CdMgZn2S4 in P-42m was studied in PET-MAD-S 1.6 (machine-learned potential), where its elastic constant C<sub>44</sub> equals 34.66 GPa, its frequency of the highest optical mode at Γ in the computed cell equals 358.5 cm-1, its Poisson's ratio ν<sub>H</sub> in the Hill approximation equals 0.335, its longitudinal sound velocity v<sub>l</sub> (polycrystalline) equals 5.136 km/s, its polycrystalline transverse sound velocity equals 2.561 km/s and its elastic Debye temperature θ<sub>D</sub> equals 306.9 K.

A sheet of CrPCl (two layers, parallel, P over Cl) was studied in vdW-DF-C09, where its net magnetic moment μ equals 0.7 μ_B/atom.